Al4BaSe7 (Pc) by r2SCAN+rVV10 -> mean electron mass 0.45 electron masses
ordered Mg0.25Cd0.75Se (P-43m) by r2SCAN+rVV10 -> mean electron mass 0.14 electron masses
Ba6As2PCl3 (C2/m) by r2SCAN+rVV10 -> mean electron mass 0.47 electron masses
Fr3H8Mo (I-42m) by DFT (r2SCAN) -> mean electron mass 1.30 electron masses
Mg2NbPd3Sb3 (Cc) by DFT (r2SCAN) -> mean electron mass 1.30 electron masses
CsFeH6K2 (I4/mmm) by DFT (r2SCAN) -> mean electron mass 2.70 electron masses
Na2O2Pt (Immm) by DFT (r2SCAN) -> mean electron mass 0.99 electron masses
Cr4Ga3N3Y2 (C2/c) by DFT (r2SCAN) -> mean electron mass 1.20 electron masses
Nb2NiO9Sr3 (P-3m1) by r2SCAN+U -> mean electron mass 1.20 electron masses
HfS6Tb2Tl2 (C2/m) by r2SCAN+rVV10 -> mean electron mass 0.85 electron masses
BiGaO6Ru (P42nm) by DFT (r2SCAN) -> mean electron mass 0.28 electron masses
K2NaPuF8 (I4/mmm) by DFT (r2SCAN) -> mean electron mass 21.00 electron masses
Bi2ZnVO6 (Cm) by r2SCAN+U -> mean electron mass 0.39 electron masses
Pm3AuO6 (P-1) by DFT (r2SCAN) -> mean electron mass 1.90 electron masses
Ca2O8Rh3 (C2/m) by DFT (r2SCAN) -> mean electron mass 6.40 electron masses
Cs3LaTm2Te6 (C2/m) by r2SCAN+rVV10 -> mean electron mass 0.49 electron masses